Task: estimate the HSE result for Ag_Ge in Ge (at the measured lattice, charge -2, spin 1/2, about Cs symmetry, nucleus: Ge with 3 Ge at 2.43 to 2.45 Å and 1 Ag at 2.48 Å, with the most spin) (remark: probably depends on the cell's size; sensitive to the k-mesh; the isotropic part lacks core polarization).
Answer: isotropic component of the germanium-73 hyperfine tensor -89.2 MHz and ⁷³Ge anisotropic hf coupling A_aniso (A∥ = A_iso + 2A_aniso) -12.5 MHz